First-principles data

| crystal | symmetry | system | method | remark | result |
|---|---|---|---|---|---|
| intermediate in the gas-phase exchange of ligands between ZnCl2 and BH3 to give ZnHCl and BH2Cl | - | singlet, with both the old and the new bonds | ωB97M-V//ωB97X-D3(BJ) | not checked against measurements | ΔH(298 K) relative to separated reactants -57.5 kJ mol⁻¹ |
| gaseous Sc(MeCp)2 | - | name: bis(methylcyclopentadienyl)scandium | PBE0-D3(BJ)//ωB97X-D3(BJ) | not checked against measurements | IP_vert 5.04 eV; AIE 4.96 eV |
| non-crystalline InGaZnO4 with 6.9 surface OH groups per square nanometer | - | reaction O-[C3H9Si]* + HfCl4 → O-HfCl3* + [C3H9Si]Cl at a full inhibitor layer of (dimethylamino)trimethylsilane (bound by SiMe3(NMe2) + H* → SiC3H9* + C2H7N; 3.4 per nm²), less one molecule per cell,, 1.16 nm² cell, gas at 10 Pa | transition-state theory on r2SCAN+rVV10 | not checked against measurements; includes a rearrangement of the surface; one patch of a glass that a learned potential made; the slab has a lower form; with estimated vibrations | log10(r_net / s⁻¹) per site at 150 °C, competing reactions neglected -8.4; log10(r_net / s⁻¹) per site at 250 °C, competing reactions neglected -7.0; log10(r_net / s⁻¹) per site at 350 °C, competing reactions neglected -6.0 |
| the reaction AlH2F* → AlHF* + H* on Rh(111) | - | - | optB88-vdW//rev-vdW-DF2 | this method puts whole depositions too far uphill; a bond is so stretched that an adsorbate may be little more than its pieces | reaction energy with each species adsorbed separately -0.04 eV |
| gaseous Mo(CO)2(NO)⁻ | - | singlet, anion of: dicarbonyl(nitrosyl)molybdenum | PBE0-D3(BJ)//ωB97X-D3(BJ) | - | triplet energy relative to the singlet (without ZPE) 0.16 eV |
| gas-phase dissociative electron attachment e⁻ + Zr(OMe)3(SMe) → Zr(OMe)2(SMe)⁻ + OCH3 | - | - | PBE0-D3(BJ)//ωB97X-D3(BJ) | not checked against measurements | thermodynamic threshold energy at 0 K 4.40 eV |
| aqueous cleavage of the Si-O bond of SiF3-OSi(CH3)3 (a cluster model of a silylated oxide or low-k film) by water | - | 3 further explicit waters, in pure water, associative path | ωB97M-V/C-PCM//B3LYP-D4 | this method missed its lab check | Gibbs energy ΔG at 25 °C of the third intermediate (an adduct) referenced to infinitely separated reactants 32.0 kJ mol⁻¹; relative Gibbs energy of TS4 (Si-O bond breaking, 25 °C, separated reactants set to zero) 48.3 kJ mol⁻¹; ΔG of the product complex vs. separated reactants (25 °C) 43.3 kJ mol⁻¹ |
| amorphous indium gallium zinc oxide with an atomic ratio of In:Ga:Zn = 1:3:2 | - | O atom (neighbours Ga at 1.84 Å (which has 4 O), Zn at 1.90 Å (3 O), Zn at 2.13 Å (4 O), In at 2.37 Å (6 O); 3.01 Å from the defect) at an O vacancy (charge +2; the missing O was bonded to 1 In, 1 Ga and 1 Zn; nearest metals Zn at 2.4 Å, In at 2.9 Å, Ga at 3.2 Å, Ga at 3.3 Å and Ga at 3.4 Å) | LAK on r2SCAN geometries | such values missed their lab check; a learned potential made the glass | ¹⁷O quadrupole coupling C_Q (eQV_zz/h) -3.63 MHz; EFG asymmetry parameter η 0.73 |
| an N dangling bond (backed by two Si and one Al) with Se in place of the N near the interface of Si3N4 on the polar faces of Al0.25Ga0.75N | - | 1.1 Å into the amorphous Si3N4 from interface 1, the metal face, (0001), of Al0.25Ga0.75N against Si3N4 | HISS | one site in one model; shallow levels aren't counted; a stable charge may be missing | equilibrium defect charge state across the full band gap of Al0.25Ga0.75N 0.00 e |
| bixbyite In2O3 | Ia-3 | Ge on In's site next to interstitial F, charge 0, on the In site with 6 O at 2.18 Å, atom: Ge with 6 O at 1.84 to 1.98 Å, part of the defect | PBEsol ΔSCF on r2SCAN geometries | such values missed their lab check | Ge 2p BE shift referenced to the germanium-on-indium defect with charge +1 -0.43 eV |
| B-doped wurtzite Ga0.75Sc0.25N with B on 4.17% of cation sites | - | stress-free, one quasi-random Ga34Sc12B2N48 cell, uniform polarization reversal through the layered hexagonal structure | HSE06 on r2SCAN+rVV10 geometries | - | theoretical bandgap energy (at the transition state) 2.8 eV |
| OH/4H-SiC(0001) (1 OH on every top-layer Si) | - | surface Si atom (bonded to O and 3 C; 1.6 Å below the surface's top heavy atom; one of 12 alike) | r2SCAN ΔSCF on r2SCAN+rVV10 geometries | an idealized termination | Si 2p3/2 core-electron binding energy (CEBE) relative to vacuum after calibration to a single measured line 105.71 eV; Si 2p3/2 binding energy shift relative to the substrate peak 0.38 eV; initial-state term of ΔE_B(Si 2p3/2) relative to the substrate line 0.01 eV; ΔBE_final(Si 2p3/2) vs. substrate peak 0.37 eV |
| gaseous CoCl(CO) | - | name: carbonylchlorocobalt | ωB97M-V without VV10//ωB97X-D3(BJ) | - | permanent dipole moment 4.01 D |
| HF-mediated Si–N bond cleavage in the Si(NHSiH3)2F-NHSiH3 cluster model of SiN_x in water | - | 3 further explicit waters, etchant at 1 mol/L, associative path | r2SCAN-D4/SMD//B3LYP-D4 | this method missed its lab check; ωB97M-V's Si-N barriers are far below those from measured etch rates | activation free energy at 25 °C (largest rise from the reactants or any earlier minimum) 41.3 kJ mol⁻¹; log10 of the per-bond transition state theory rate in s⁻¹ at 25 °C in 1 M etchant 5.5 |
| clean RuAl(110) | - | Cl atom (bonded to Mo, and to Ru of the surface; one of 4 alike) of intact adsorbed MoCl5, coverage 1.00 per nm² | PBEsol ΔSCF on r2SCAN+rVV10 geometries | not checked against measurements; at best metastable, as a reacted form is lower | Cl 2p3/2 core-electron binding energy shift (ΔCEBE) relative to Cl bound to H in an isolated HCl molecule once the adsorbate-free substrate's work function is added -4.15 eV |
| hydroxylated monoclinic HfO2(-111), with 2.3 terminal OH and 2.3 bridging OH per nm² | - | F atom (bonded to Xe) of intact adsorbed XeF2, coverage 0.76 per nm² | r2SCAN on r2SCAN+rVV10 geometries | at best metastable, as a reacted form is lower; less sure, as electrons probably drifted into a level that the hole pulls down | Q_Bader of F (final state, incl. core-hole charge) 0.03 e; screening electrons gained by the adsorbate with the core hole (Bader count, which overstates charge transfer) 0.47 |
| clean molybdenum (110) surface | - | 1,3-dimethylimidazol-2-ylidene adsorbed, 1.12 nm² cell | r2SCAN+rVV10 | - | energy of molecular adsorption, with negative values meaning bound -3.68 eV |
| substitutional F on the O site in amorphous Ga-Zn-O (Ga:Zn = 2:1) | - | charge +1, as a fluoride ion, with F bonded to Ga at 1.84 Å, Ga at 2.02 Å | r²SCAN | a learned potential made the glass | ω_max of the defect (harmonic, host fixed) 495 1/cm; QTAIM charge of that F atom -0.79 e |
| gaseous TaCl2 | - | name: tantalum dichloride | ωB97M-V//ωB97X-D3(BJ) | a ground state's spin is unsure | Ta 5d AO contribution to the ionized MO (vertical ionization) 97 %; √⟨r²⟩ of the orbital emptied upon vertical ionization 1.3 Å |
| neutral loss of CO on electron ionization of gaseous Fe(CO)4(OH2) (products: Fe(CO)3(OH2)⁺ + CO + 2 e⁻) | - | - | r2SCAN-D4//ωB97X-D3(BJ) | not checked against measurements; the double hybrid and the other functionals disagree; a ground state's spin is unsure | thermodynamic threshold energy at 0 K 8.54 eV |
| gaseous S(NH2)2 | - | name: diamidosulfur | ωB97M-V//ωB97X-D3(BJ) | not checked against measurements | IP_vert 9.14 eV; AIE 8.03 eV |
| amorphous indium gallium zinc oxide with an atomic ratio of In:Ga:Zn = 1:3:6 | - | In atom (bonded to 6 O at 2.03 to 2.49 Å), defect-free, quenched sample 4 | LAK on r2SCAN geometries | such values missed their lab check, which had only other elements; a learned potential made the glass; the sign means little, as η is near 1 | ¹¹⁵In quadrupolar coupling constant C_Q 354 MHz |
| the gas-phase dissociative electron attachment e⁻ + TaCl2(NH2) → TaCl2⁻ + NH2 | - | - | B2GP-PLYP-D3(BJ)//ωB97X-D3(BJ) | not checked against measurements; a ground state's spin is unsure | thermodynamic threshold energy at 0 K 2.92 eV |
| lone cobalt adatom on otherwise adsorbate-free β-Si3N4(0001) | - | unreacted with the surface | r2SCAN+rVV10 | this method missed its lab check; the surface is metastable, as it has a lower form | −E_ads, relative to the free atom (positive for stable adsorption) 4.59 eV |